Task: estimate the LDA result for the (11-20) surface of PbSiGe2 in R3m (8.5 Å film) (remark: doubtful).
Answer: density of states within about 0.2 eV of the Fermi level 0.247 states/eV per atom

Q: What does GGA-PBE give for the (11$\bar{2}$0) surface plane of Ru$_2$Ni$_2$SiGe in P3m1 (slab thickness = 4.1 Å)?
A: The density of states within about 0.2 eV of the Fermi level is 1.187 states/eV per atom.

Task: estimate the MS2 result for ordered Sn$_{0.5}$Ge$_{0.5}$ in Fmmm.
Answer: density of states within about 0.2 eV of the Fermi level 0.393 states/eV per atom and mean Fermi velocity 9.021 10⁵ m/s

Q: What does rSCAN give for the (10$\bar{1}$0) surface plane of 4H-copper in P6$_3$/mmc (slab thickness = 6.7 Å) (remark: doubtful: the k-mesh, or the interpolation on it, may be too coarse)?
A: The density of states within about 0.2 eV of the Fermi level is 0.364 states/eV per atom.

Task: estimate the LDA result for a (001) film of TiSi (about 10 Å thick, with Al for the outermost Si).
Answer: density of states within about 0.2 eV of the Fermi level 0.925 states/eV per atom, spin polarisation near the Fermi level -3.86 % and largest spin moment on one atom 0.249 μB

Q: What does r²SCAN give for the (110) surface of MgAg2Cd in Fm-3m (7.0 Å film) (remark: doubtful)?
A: The density of states within about 0.2 eV of the Fermi level is 0.411 states/eV per atom.

Q: What does GGA-PBE give for a (100)-oriented film of tungsten phosphide (~11 Å thick, outermost P replaced by C)?
A: The density of states within about 0.2 eV of the Fermi level is 0.368 states/eV per atom.

Q: What does GGA-PBEsol give for the (110) surface plane of CoAl$_7$ in P2/m (slab thickness = 12.1 Å) (remark: doubtful)?
A: The density of states within about 0.2 eV of the Fermi level is 0.495 states/eV per atom.